Computed values

| crystal | case | method | remark | ⁶⁷Zn quadrupole coupling C_Q (eQV_zz/h) [MHz] | electric-field-gradient (EFG) asymmetry η |
|---|---|---|---|---|---|
| a-InGaZnO4 (cooling rate 270 K/ps) | Zn atom (bonded to 4 O at 1.94 to 2.00 Å), defect-free, quenched sample 4 | r2SCAN | such values missed their lab check; a learned potential made the glass | -12.2 | 0.81 |